DFT results

According to DFT (r2SCAN), grossular (Ca$_3$Al$_2$Si$_3$O$_{12}$) has a high-frequency dielectric constant ε$_∞$ of 3.05, a lowest zone-center optical phonon frequency of 153 cm-1, a wavenumber of the highest vibrational mode at the Brillouin zone center with TO–LO splitting of 1008 cm-1 and a mean polar phonon frequency of 309 cm-1.
When CdSnP2 (I-42d) is measured, the refractive index is 3.1 (chalcopyrite, at 1600 nm). At the an independent-particle absorption spectrum (r2SCAN, shifted to HSE06's gap) level, chalcopyrite cadmium tin phosphide (I$\bar{4}$2d) shows a calculated blueshift of the optical absorption onset from the electronic band gap of 0.13 eV, a birefringence at 589 nm of 0.038 and a refractive index at a wavelength of 589 nm of 3.70.